Simulation summary

formula & space group & method & average DOS within approximately ±0.4 eV of the Fermi level [states/eV per atom] \\
\hline
In$_2$SbAs & P$\bar{6}$m2 & AM05 & 0.456 \\